DFT results

We ran HSE06 on the carbon–vacancy complex (C_S–Vac_S) in 2H-MoS2 (2H polytype, at the measured lattice, charge -1, Cs but nearly C3v symmetry, local vibrational mode: the 2nd highest of 3) and found that its ν_harm is 718 cm^-1.

We ran r2SCAN+rVV10 on the band of the Si-O stretch of OH bonded to Si (mixed with the motion of the slab's own bonds; bend of OH bonded to Si; 5 modes per cell) at the reacting site before the step O-H* + HfCl4 → O-HfCl3* + HCl on a-SiO2 with 4.1 surface OH sites per nm² (cell area 1.5 nm²) (remark: such values missed their lab check in r2SCAN+rVV10; one small patch, and a learned potential made the glass) and found that its intensity-weighted centroid of the harmonic frequencies is 964 cm^-1 and its harmonic vibrational frequency upon H-to-D isotopic substitution is 932 cm^-1.

We ran r2SCAN+rVV10 on the band of the symmetric C-H stretch of CH3 bonded to C (one mode per cell) at the reacting site after the step EtSH → SEt* + H* (EtSH dissociates at a bond to H) on adsorbate-free W(110) (cell area 1.1 nm²) (remark: such values missed their lab check in r2SCAN+rVV10; the product may have lower forms) and found that its ν̃_harm is 3012 cm^-1, its Morse-corrected vibrational frequency is 2884 cm^-1 and its harmonic vibrational frequency upon H-to-D isotopic substitution is 2163 cm^-1.

When the band of the torsion of CH3 bonded to two Mo and Pt (mixed with the symmetric Mo-C stretch of CH3 bonded to two Mo and Pt; one mode per cell) at the reacting site after the step Pt(MeCp)Me3 → Pt(MeCp)Me2* + Me* on adsorbate-free Mo(110) (cell area 1.1 nm²) is calculated with rev-vdW-DF2 (remark: such values missed their lab check in r2SCAN+rVV10; other bonds also changed, which the equation doesn't show; the product may have lower forms), the ν̃_harm is 383 cm^-1.

We ran RPBE at r2SCAN's lattice on the silicon–vacancy complex (Si_C–Vac_C) in 4H-SiC (4H polytype, charge -1, C1 symmetry, local vibrational mode: the highest of 2, mainly a stretch of Si-Si, in a phonon gap) (remark: its lab check passed, but had no case like this) and found that its ν_harm is 648 cm^-1.

When the fluorine–hydrogen complex (F_O–H_i) in alpha-SnO (No. 129) (charge 0, C2 but nearly C2v symmetry, local vibrational mode: the 2nd highest of 3) is calculated with r2SCAN, the ν_harm is 804 cm^-1 and the harmonic vibrational frequency of the deuterated defect (H → D) is 584 cm^-1.

When the aluminum–aluminum complex (Al_Si–Al_Si) in Si2N2O (No. 36) (charge 0, C1 symmetry, local vibrational mode: the highest of 2, mainly a stretch of N-Al, in a phonon gap) is calculated with RPBE at r2SCAN's lattice (remark: its lab check passed, but had no case like this), the ν_harm is 823 cm^-1.

When the band of the symmetric C-H stretch of CH2 bonded to C and N (the higher in wavenumber of 2 such; 2 modes per cell) at the reacting site after the step Hf(NEtMe)4 → Hf(NEtMe)3* + NEtMe* on p(2×2) asymmetric-dimer phase of bare Ge(100) (cell area 1.3 nm²) is calculated with rev-vdW-DF2 (remark: the product may have lower forms), the intensity-weighted centroid of the harmonic frequencies is 2881 cm^-1.